Simulation summary

| compound | space group | system | functional | remark | result |
|---|---|---|---|---|---|
| CsPbSe3 | P-1, no. 2 | - | PET-OMAD-S (machine-learned potential) | - | Voigt–Reuss–Hill shear modulus 6.71 GPa; E_VRH 16.96 GPa; maximum phonon frequency at Γ (simulation cell) 244.9 1/cm; polycrystalline Poisson's ratio ν (Hill average) 0.264; longitudinal sound velocity vl (polycrystalline) 1.979 km s⁻¹; transverse wave speed cT in a polycrystalline solid 1.121 km s⁻¹ |
| (1 1 0)-oriented Heusler FeCo2Ga surface | - | t_film = 6.0 Å | HSE06 | doubtful | workfunction 4.73 eV |
| YbOBr | P4/nmm | sheet, 3 layers | r²SCAN+D4 | - | calculated bandgap 0.00 eV |
| (1 1 0)-oriented TiMnFeCo surface | F-43m, no. 216 | t_film = 6.1 Å | vdW-DF-C09 | doubtful | average DOS within approximately ±0.2 eV of the Fermi level 1.143 states/eV per atom; near-EF spin polarization -30.51 %; highest spin moment of any atom 3.223 μB |
| (11-20)-oriented Pb3SnO6 surface | R-3, no. 148 | t_film = 11.9 Å | r2SCAN | - | conduction band minimum below the vacuum level 4.29 eV |
| Cu2CdSiTe4 | Pmn21 | - | HSE06 | - | mean atomic volume 28.3 Å³ per atom |
| Ti2TaAl3 | Cmmm, no. 65 | - | HISS | - | average DOS within approximately ±0.2 eV of the Fermi level 0.451 states/eV per atom |
| K2TiFeO6 | P4mm, no. 99 | substitutional niobium on the titanium site, sublattice concentration 1/4 | r2SCAN | - | lattice parameter a 3.625 angstrom; c 10.53 angstrom; doped-site bond distance d_avg, averaged over the 5 nearest neighbours 1.912 angstrom; volume change per atom 0.262 % |